DFT results

We ran r2SCAN meta-GGA on the (0001) face of EuZnSi (space group P63/mmc) (top layer half a layer of Eu, then ZnSi) and found that its moment within spheres of topmost atoms (Eu) is 6.90 μB. We ran r2SCAN with HSE06 band edges on C on O's site in Rh2O3 (space group Pbcn) (site 4c at 0 0.55 0.25, in the growth that favours it most) (remark: further charges may be stable) and found that its formation energy with Fermi level at valence band top (charge 0) is 3.17 eV, its formation energy with Fermi level at valence band top (charge -1) is 4.64 eV and its formation energy with Fermi level at valence band top (charge -2) is 6.30 eV. We ran r2SCAN meta-GGA on the (100) face of Ca2O(SO4) (space group C2/m) (top layer O, then 2 O, S, O, Ca and Ca) and found that its outer atoms move out from slab middle (O) is -0.81 Å. When the (10-10) face of Mg8ZnN6 (space group P63/mcm) (top layer Mg3N2, then Mg2ZnN2) is calculated with r2SCAN meta-GGA, the surface energy is 1.53 J/m². We ran r2SCAN meta-GGA on the (111) surface of Ba2DyNbO6 (space group Fm-3m) (ending in half a plane of Dy over BaO3) (remark: 4f levels left out) and found that its empty surface states below conduction bottom is 1.48 eV and its tensile surface stress averaged over directions is 0.4 N/m. When Ba2CoB6O12 (space group R-3) is calculated with r2SCAN+U, the net moment is 0.14 μB per atom. When Va_Mn (q = 0) in BiMnVO5 (space group P-1) (Mn-rich regime) is calculated with r2SCAN+U, the change of net moment is 5 μB. We ran r2SCAN+rVV10 with HSE06 band edges on Se_Cd in HgCd2Se3 (space group Cc) (Wyck. 4a, frac. coords. 0.5 0.08 0.5, most defect-favoring growth limit) (remark: further charges may be stable) and found that its formation energy with Fermi level at valence band top (charge +2) is 0.92 eV, its formation energy with Fermi level at valence band top (charge +1) is 1.08 eV and its formation energy with Fermi level at valence band top (charge 0) is 1.51 eV. We ran r2SCAN meta-GGA on the (100) surface of CaCu2Al5 (space group Immm) (ending in CaCu2Al5 over CaCu2Al5) and found that its tensile surface stress averaged over directions is 1.5 N/m. We ran r2SCAN with HSE06 band edges on Y_Sr in SrZnF4 (space group I41/a) and found that its zero phonon line (hole capture at charge 0) is 6.33 eV, its relaxation energy (hole capture at charge 0) is 2.62 eV, its mean phonon energy (hole capture at charge 0) is 36 meV, its lower bound on the Huang Rhys factor (hole capture at charge 0) is 73.4, its classical barrier to nonradiative capture (hole capture at charge 0) is 1.32 eV and its emission peak if radiative (hole capture at charge 0) is 3.71 eV. When Sc on Y's site in Y3ScO6 (space group R-3) is calculated with r2SCAN with HSE06 band edges (remark: further charges may be stable), the unpaired electrons (charge +2) is 0.00, the unpaired electrons (charge +1) is 1, the unpaired electrons (charge 0) is 0.00 and the unpaired electrons (charge -1) is 1. We ran HSE06 hybrid DFT on O_i in VO(PO4) (space group P4/n) and found that its transition level above valence band (+2/0) is 1.23 eV and its transition level below conduction band (+2/0) is 1.87 eV. When Cl_O in Hf3O3N2 (space group Cm) (crystallographic site 2a located at 0.81, 0, 0.32) is calculated with r2SCAN with HSE06 band edges, the emission width at 300 K (hole capture at charge 0) is 0.59 eV. We ran r2SCAN meta-GGA on the (10-10) surface of T2-MgAl2C2 (space group P-3m1) (ending in half a plane of Mg over AlC) and found that its empty surface states below conduction bottom is 0.75 eV and its tensile surface stress averaged over directions is 0.7 N/m. When the (10-1) face of HfSe3 (space group P21/m) (top layer Se, then 2 Se) is calculated with r2SCAN+rVV10, the surface energy is 0.34 J/m². We ran r2SCAN meta-GGA on the (001) face of SrAl4O7 (space group C2/c) (top layer O, then O and O) and found that its outer atoms move out from slab middle (O) is -0.23 Å. When a dilute As impurity in tetragonal WSi2 (space group I4/mmm) is calculated with r2SCAN meta-GGA (remark: it replaces Si), the heat of solution at saturation is 0.96 eV and the change of volume is 2.9 Å³ per solute atom. When O_i in trirutile ZnSb2O6 is calculated with HSE06 hybrid DFT, the transition level above valence band (+2/0) is 0.58 eV and the transition level below conduction band (+2/0) is 2.19 eV. We ran HSE06 hybrid DFT on Nb_Li in Li3NbO4 (space group I-43m) and found that its zero phonon line (hole capture at charge +3) is 3.02 eV, its relaxation energy (hole capture at charge +3) is 1.30 eV, its mean phonon energy (hole capture at charge +3) is 69 meV, its lower bound on the Huang Rhys factor (hole capture at charge +3) is 19.0, its classical barrier to nonradiative capture (hole capture at charge +3) is 0.56 eV and its emission peak if radiative (hole capture at charge +3) is 1.71 eV. When the (0001) face of Ca2RhAl3 (space group P63/mmc) (top layer half a layer of Rh, then Ca) is calculated with r2SCAN meta-GGA, the outer atoms move out from slab middle (Rh) is -0.47 Å. When Va_Se in La4N2Se3 (space group C2/c) (4e site (0, 0.4, 0.25)) is calculated with r2SCAN+rVV10 with HSE06 band edges (remark: further charges may be stable), the emission width at 300 K (hole capture at charge +1) is 0.36 eV. When the (112) face of CaBe2Ge2-type UCo2P2 (top layer Co, then P) is calculated with r2SCAN meta-GGA, the work function is 3.89 eV. We ran HSE06 hybrid DFT on interstitial H in skutterudite IrP3 (space group Im-3) and found that its transition level above valence band (0/-1) is 0.00 eV and its transition level below conduction band (0/-1) is 0.72 eV. We ran r2SCAN meta-GGA on the (10-10) surface of SrCuF6 (space group R-3m) (ending in F over 2 F and SrCu) and found that its moment within spheres of topmost atoms (Cu) is 0.38 μB. When a neutral Mg vacancy in Mg5CdO6 (space group C2/m) (site 4h at 0 0.17 0.5, Mg-rich) is calculated with r2SCAN meta-GGA, the defect formation energy is 7.99 eV. We ran r2SCAN meta-GGA on Mo on In's site next to interstitial H in bixbyite In2O3 (space group Ia-3) and found that its transition level above valence band (+4/+3) is 0.78 eV and its transition level above valence band (+3/+2) is 1.39 eV. We ran DD-RSH-CAM on Va_O in orthorhombic BaSiO3 (crystallographic site 4a located at 0.24, 0.08, 0.9) (remark: further charges may be stable) and found that its transition level above valence band (+2/0) is 5.44 eV, its transition level below conduction band (+2/0) is 3.17 eV, its transition level above valence band (0/-1) is 7.84 eV, its transition level below conduction band (0/-1) is 0.77 eV, its transition level above valence band (-1/-2) is 8.50 eV and its transition level below conduction band (-1/-2) is 0.12 eV. When the (0001) surface of β-Si3N4 (space group P63/m) (ending in Si3N4 over Si3N4) is calculated with r2SCAN meta-GGA, the outer atoms move out from slab middle (Si) is -0.21 Å. We ran r2SCAN with HSE06 band edges on Hg2(AsO4)F (space group C2/c) and found that its p type limit above valence band is 1.26 eV and its n type limit below conduction band is -0.32 eV. In the lab, PbTe (Fm-3m) shows an ionisation energy of 4.9 eV (photoemission threshold). When the (210) face of rocksalt PbTe (space group Fm-3m) (top layer half a layer of PbTe, then PbTe, from the bulk band edges) is calculated with HSE06 hybrid DFT, the ionization potential is 4.86 eV. We ran r2SCAN with HSE06 band edges on F_O in HfV2O7 (space group Pa-3) (Wyckoff 24d, x = 0.06, y = 0.7, z = 0.41, optimal growth conditions for forming this defect) (remark: further charges may be stable) and found that its formation energy with Fermi level in mid gap is -0.29 eV. We ran r2SCAN meta-GGA on the (110) face of EuPdGa3 (space group Cmcm) (top layer Ga, then 2 Ga) and found that its tensile surface stress averaged over directions is 1.0 N/m.